formula & system & functional & remark & ⁷¹Ga C_Q [MHz] \\
\hline
low-density amorphous InGaZnO$_4$ (4.75 g/cm³) & Ga atom (bonded to 4 O at 1.83 to 1.93 Å), pristine, quenched model 3 & r²SCAN with semicore states & such values missed their lab check; a learned potential made the glass; the sign means little, as η is near 1 & 24.7 \\